First-principles data

- SF6 adsorbed on the amorphous Al2O3 surface carrying 7.2 OH per square nanometre, associative (non-dissociative) adsorption at 0.90 nm⁻²: r2SCAN+rVV10 (remark: one small patch, and a learned potential made the glass; the surface is metastable, as it has a lower form; a bond of the surface opens) closest nonbonded contact between adsorbate F and surface Al 3.15 angstrom, maximum adsorption-induced S–F bond length change 0.016 angstrom